We ran GFN1-xTB (tight binding) on B2AsN (Cm) and found that its excess enthalpy over a mechanical mixture of P63mc BAs and P63mc BN is 426.9 meV per atom.
When B3As2N (Cmc21) is calculated with WC (remark: doubtful: it includes the strain energy of another functional's geometry), the excess enthalpy over a mechanical mixture of P63mc BAs and P63mc BN is 325.5 meV per atom.